DFT results

PBEsol run on LaCuSn in P63mc finished: net spin moment = 0.00 Bohr magnetons per atom